Simulation summary

Compound  System  Method  Remark  Result
disordered RuO2 layer on Ru(0001), with 3.8 OH per nm² (a model of ruthenium's native oxide)  tricarbonyl(trimethylenemethane)ruthenium adsorbed on a full inhibitor layer of pyridine (bound by pyridine → pyridine*; 1.9 per nm²), less one molecule per cell,, 1.57 nm² cell  transition-state theory on rev-vdW-DF2//r²SCAN+rVV10  not checked against measurements; its electronic state is in doubt; one patch of a glass that a learned potential made; with estimated vibrations  Arrhenius activation energy of molecular desorption at 250 °C 0.84 eV; log10 of the rate constant for non-dissociative desorption in s⁻¹ at 150 °C 8.1; log10 of the rate constant for non-dissociative desorption in s⁻¹ at 250 °C 10.1; log10 of the rate constant for non-dissociative desorption in s⁻¹ at 350 °C 11.4
bare TiN(100)  reaction [C6H9]* + RuO4 → [C6H9]O2RuO2* at a full inhibitor layer of 1-hexyne (bound by BuCCH → C6H9* + ½ H2; 5.6 per nm²), 1.78 nm² cell, gas at 10 Pa  transition-state theory on r²SCAN+rVV10  not checked against measurements; from a constrained structure, not a true saddle; its electronic state is in doubt; other bonds change too; the adsorbed precursor is ionized, so this holds only at about one per cell; the rate leaves out the wait in a deeper state, so may be far too fast; the top may be a constrained point on the way into the layer; with estimated vibrations  Arrhenius activation energy for reaction from the adsorbed state (250 °C) 0.18 eV; lg(A/s⁻¹) for the forward reaction of the adsorbed reactant, T = 250 °C 12.1; log10 of the rate constant from the adsorbed state in s⁻¹ at 250 °C 10.4
pristine Rh(111)  reaction Ru(EtCp)2 → Ru(EtCp)* + EtCp* (Ru(EtCp)2 = bis(ethylcyclopentadienyl)ruthenium) at a full inhibitor layer of (dimethylamino)trimethylsilane (bound by SiMe3(NMe2) → SiC5H14N* + ½ H2; 2.0 per nm²), less one molecule per cell,, 0.99 nm² supercell, gas pressure 10 Pa  transition-state theory on optB88-vdW//r²SCAN+rVV10  not checked against measurements; crowded by its periodic images; from a constrained structure, not a true saddle; its electronic state is in doubt; r2SCAN+rVV10's magnetism here may be an artefact; with estimated vibrations  log10 of the rate constant from the adsorbed state in s⁻¹ at 250 °C 1.7
α-cristobalite SiO2(101) with 4.9 Si-H per nm²  reaction Si-H* + HfCp(NMe2)3 → Si-NMe2* + HfH(C5H5)(NMe2)2 (HfCp(NMe2)3 = (cyclopentadienyl)tris(dimethylamido)hafnium), 1.63 nm² cell, gas at 10 Pa  transition-state theory on optB88-vdW//r²SCAN+rVV10  r2SCAN+rVV10 missed its lab check on sticking probabilities  log10(net TOF / s⁻¹) at 150 °C, without competing reactions -5.6; log10(net TOF / s⁻¹) at 250 °C, without competing reactions -5.4; log10(net TOF / s⁻¹) at 350 °C, without competing reactions -5.3; log10(net TOF / s⁻¹) at 450 °C, without competing reactions -5.1
Si(100)-(2×1), with one OH and one H on each dimer, and every OH on the same side of the row  reaction Ru(tmm)(CO)3 → Ru(tmm)(CO)2* + CO (Ru(tmm)(CO)3 = tricarbonyl(trimethylenemethane)ruthenium) at a full inhibitor layer of (dimethylamino)trimethylsilane (bound by SiMe3(NMe2) + H* → SiC3H9* + C2H7N; 3.4 per nm²), 1.18 nm² cell, gas at 10 Pa  transition-state theory on r²SCAN+rVV10  not checked against measurements; a surface atom is drawn up, over an unknown barrier; from a constrained structure, not a true saddle; its electronic state is in doubt; other bonds change too; with estimated vibrations  Arrhenius activation energy for reaction from the adsorbed state (250 °C) 5.79 eV; lg(A/s⁻¹) for the forward reaction of the adsorbed reactant, T = 250 °C 13.3; log10 of the rate constant from the adsorbed state in s⁻¹ at 250 °C -42.5; log10 of the probability of reaction per gas-surface collision at 250 °C -57.3
pristine Mo(110)  reaction AlCl3 → AlCl2* + Cl* at a full inhibitor layer of butanethiol (bound by BuSH → C4H9S* + ½ H2; 5.9 per nm²), less one molecule per cell,, simulation cell cross-section 1.54 nm²  rev-vdW-DF2//r²SCAN+rVV10  not checked against measurements  adsorbed-product state energy with respect to the isolated reactants -1.76 eV
MoO₃ (amorphous, OH: 4.1 nm⁻², Mo native oxide model) vs SiO₂ (amorphous, OH: 4.1 nm⁻²)  initial uptake of bis(ethylbenzene)molybdenum with no inhibitor, gas-phase precursor at a pressure of 10 Pa  transition-state theory on HSE06-D3(BJ)//r²SCAN+rVV10 (no better than guessing on published processes)  r2SCAN+rVV10 missed its lab check on sticking probabilities; first steps on ideal surfaces, not a film's selectivity; one patch of a glass that a learned potential made; the limits are for a further step that takes 1 s or no time; the slab has a lower form; this approach missed its lab check on selectivity; uptake on SiO2 is rough; uptake on oxidised Mo may be too high  log₁₀ of uptake rate on oxidized Mo over SiO₂ (lower limit, 150 °C) 6.0; log₁₀ of uptake rate on oxidized Mo over SiO₂ (lower limit, 250 °C) 6.0; log₁₀ of uptake rate on oxidized Mo over SiO₂ (lower limit, 350 °C) 5.9; upper limit of log10 of the uptake rate on oxidized Mo over that on SiO₂ at 150 °C 8.4; upper limit of log10 of the uptake rate on oxidized Mo over that on SiO₂ at 250 °C 10.5; upper limit of log10 of the uptake rate on oxidized Mo over that on SiO₂ at 350 °C 12.0
bare c-TaN(100) (distorted)  reaction Hf(NEtMe)4 → Hf(NEtMe)3* + NEtMe* (Hf(NEtMe)4 = tetrakis(ethylmethylamido)hafnium), 1.54 nm² supercell, gas pressure 10 Pa  transition-state theory on rev-vdW-DF2//r²SCAN+rVV10  this method missed its lab check on sticking probabilities; a structure isn't fully relaxed; an approximate top, which may be no true saddle; its electronic state is in doubt; the ideal slab's distortion is peculiar to this cell  log10(net TOF / s⁻¹) at 150 °C, without competing reactions 3.9; log10(net TOF / s⁻¹) at 250 °C, without competing reactions 3.6; log10(net TOF / s⁻¹) at 350 °C, without competing reactions 3.3; log10(net TOF / s⁻¹) at 450 °C, without competing reactions 3.0